Calculated properties

According to PBEsol on HSE06 geometries, a Si dangling bond (backed by three C) with Sb in place of the Si (charge 0; 0.3 Å into the 4H-SiC from the interface at the Si face (0001) of 4H-SiC; nearest its centre are Sb at 0.0 Å, C at 2.1 Å and C at 2.2 Å) in a stack of SiO2/4H-SiC stack with (0001) and (000-1) interfaces (remark: atoms' shifts narrowly missed their lab check; one small model of the interface) has an initial-state contribution to the defect-induced Si 2p binding-energy shift ΔEB, averaged over 3 atoms at a distance of 3.4 Å from the defect center of -0.06 eV.
At the PBEsol on HSE06 geometries level, interstitial H (charge -1; 0.1 Å into the Si0.75Ge0.25 from the interface; nearest its centre are H at 0.0 Å, Si at 1.5 Å and O at 2.3 Å) in a stack of Si0.75Ge0.25(110)/SiO2 heterostructure with the Si0.75Ge0.25 epitaxially strained to Si (remark: atoms' shifts narrowly missed their lab check; one small model of the interface) shows an initial-state Si 2p BE with the defect minus that without it, for one atom 1.5 Å from the defect center of -0.82 eV, an initial-state O 1s BE with the defect minus that without it, for one atom 2.3 Å from the defect center of -1.10 eV, an initial-state O 1s BE with the defect minus that without it, for one atom 2.5 Å from the defect center of -0.29 eV, an initial-state Si 2p BE with the defect minus that without it, for one atom 2.6 Å from the defect center of -0.84 eV, an initial-state Si 2p BE with the defect minus that without it, for one atom 3.0 Å from the defect center of -0.37 eV and an initial-state Si 2p BE with the defect minus that without it, for one atom 3.1 Å from the defect center of -0.23 eV.